amorphous (ZrO$_2$)$_{0.5}$(SiO$_2$)$_{0.337}$(Y$_2$O$_3$)$_{0.163}$ by r²SCAN with HSE06's shift (remark: a learned potential made the glass) => theoretical band gap energy by the Tauc method 5.49 eV, real part of the refractive index at 633 nm 1.935
amorphous (ZnO)$_{0.474}$(SnO$_2$)$_{0.37}$(Ga$_2$O$_3$)$_{0.156}$ by DFT (r2SCAN) (remark: a learned potential made the glass) => static dielectric constant 13.1
amorphous (SnO$_2$)$_{0.81}$(In$_2$O$_3$)$_{0.125}$(Al$_2$O$_3$)$_{0.065}$ by DFT (r2SCAN) (remark: a learned potential made the glass) => static dielectric constant 14.7
amorphous (HfO$_2$)$_{0.526}$(SiO$_2$)$_{0.421}$(Nb$_2$O$_5$)$_{0.053}$ by r²SCAN with HSE06's shift (remark: a learned potential made the glass) => theoretical band gap energy by the Tauc method 4.49 eV, real part of the refractive index at 633 nm 1.857
amorphous (SiO$_2$)$_{0.573}$(B$_2$O$_3$)$_{0.124}$(TiO$_2$)$_{0.157}$(MgO)$_{0.146}$ by DFT (r2SCAN) (remark: a learned potential made the glass) => static dielectric constant 5.86
amorphous Si71Ge15Al14 oxide by r²SCAN with HSE06's shift (remark: a learned potential made the glass) => theoretical band gap energy by the Tauc method 5.73 eV, real part of the refractive index at 633 nm 1.498
amorphous B$_{0.58}$Si$_{0.24}$Y$_{0.18}$O$_{0.76}$N$_{0.57}$ by r²SCAN+rVV10 (remark: a learned potential made the glass) => ρ 2.942 g/cm^3, elastic modulus (E) 93.9 GPa, average coordination number of the cations 3.84, mean bond length 1.777 Å, ΔE$_f$ -2.09 eV atom⁻¹
amorphous Ge$_{48}$Te$_{32}$Se$_{20}$ (at.%) by r²SCAN with HSE06's shift (remark: a learned potential made the glass; this method failed a lab check: Tauc gap, between like materials) => theoretical band gap energy by the Tauc method 0.437 eV
amorphous C58H42 at 1.895 g/cm³ by r²SCAN+rVV10 (remark: a learned potential made the glass) => elastic modulus (E) 140 GPa, average coordination number Z 3.38, mean bond length 1.469 Å, ΔE$_f$ 0.151 eV atom⁻¹, hydrostatic pressure 8.8 GPa
amorphous Si92Al8 oxynitride with 45% N by r²SCAN+rVV10 (remark: a learned potential made the glass) => ρ 2.730 g/cm^3, elastic modulus (E) 154 GPa, average coordination number of the cations 4.01, mean bond length 1.698 Å, ΔE$_f$ -2.01 eV atom⁻¹
amorphous La52Si30Al11Ti7 oxide by r²SCAN with HSE06's shift (remark: a learned potential made the glass) => theoretical band gap energy by the Tauc method 4.88 eV, real part of the refractive index at 633 nm 1.886
amorphous Se$_{60}$Si$_{40}$ by r²SCAN+rVV10 (remark: a learned potential made the glass) => ρ 3.203 g/cm^3, elastic modulus (E) 17.8 GPa, average coordination number Z 2.80, mean bond length 2.302 Å, ΔE$_f$ -0.334 eV atom⁻¹
amorphous Al46Hf21Lu18Zr15 oxide by DFT (r2SCAN) (remark: a learned potential made the glass) => static dielectric constant 13.5
amorphous Si$_{0.62}$Mg$_{0.17}$La$_{0.11}$Al$_{0.1}$O$_{1.25}$N$_{0.31}$ by r²SCAN with HSE06's shift (remark: a learned potential made the glass) => real part of the refractive index at 633 nm 1.717
amorphous Ge$_{37}$As$_{16}$Se$_{22}$S$_{25}$ (at.%) by r²SCAN with HSE06's shift (remark: a learned potential made the glass) => real part of the refractive index at 1550 nm 3.045
amorphous (HfO$_2$)$_{0.837}$(Y$_2$O$_3$)$_{0.163}$ by DFT (r2SCAN) (remark: a learned potential made the glass) => static dielectric constant 19.2
amorphous (SiO$_2$)$_{0.585}$(K$_2$O)$_{0.17}$(MgO)$_{0.246}$ by r²SCAN with HSE06's shift (remark: a learned potential made the glass) => theoretical band gap energy by the Tauc method 5.56 eV, real part of the refractive index at 633 nm 1.512
amorphous (ZrO$_2$)$_{0.691}$(Sc$_2$O$_3$)$_{0.212}$(SrO)$_{0.097}$ by r²SCAN+rVV10 (remark: a learned potential made the glass) => ρ 4.857 g/cm^3, elastic modulus (E) 129 GPa, average coordination number of the cations 6.32, mean bond length 2.165 Å, ΔE$_f$ -3.69 eV atom⁻¹
amorphous (TiO$_2$)$_{0.689}$(HfO$_2$)$_{0.219}$(La$_2$O$_3$)$_{0.093}$ by r²SCAN+rVV10 (remark: a learned potential made the glass) => ρ 5.566 g/cm^3, elastic modulus (E) 116 GPa, average coordination number of the cations 6.15, mean bond length 2.104 Å, ΔE$_f$ -3.50 eV atom⁻¹
amorphous (SiO$_2$)$_{0.87}$(CaO)$_{0.13}$ by r²SCAN with HSE06's shift (remark: a learned potential made the glass) => theoretical band gap energy by the Tauc method 7.07 eV, real part of the refractive index at 633 nm 1.503
amorphous Y83Si17 oxide by r²SCAN+rVV10 (remark: a learned potential made the glass) => ρ 4.752 g/cm^3, elastic modulus (E) 106 GPa, average coordination number of the cations 5.87, mean bond length 2.213 Å, ΔE$_f$ -3.70 eV atom⁻¹
amorphous Si$_{0.36}$Al$_{0.35}$Hf$_{0.29}$O$_{1.33}$N$_{0.33}$ by r²SCAN+rVV10 (remark: a learned potential made the glass) => ρ 4.977 g/cm^3, elastic modulus (E) 134 GPa, average coordination number of the cations 4.75, mean bond length 1.886 Å, ΔE$_f$ -2.83 eV atom⁻¹
amorphous (SiO$_2$)$_{0.844}$(La$_2$O$_3$)$_{0.087}$(B$_2$O$_3$)$_{0.069}$ by r²SCAN with HSE06's shift (remark: a learned potential made the glass) => real part of the refractive index at 633 nm 1.583
amorphous (SiO$_2$)$_{0.667}$(B$_2$O$_3$)$_{0.235}$(ZrO$_2$)$_{0.099}$ by r²SCAN+rVV10 (remark: a learned potential made the glass) => ρ 2.356 g/cm^3, elastic modulus (E) 51.2 GPa, average coordination number of the cations 3.71, mean bond length 1.588 Å, ΔE$_f$ -2.87 eV atom⁻¹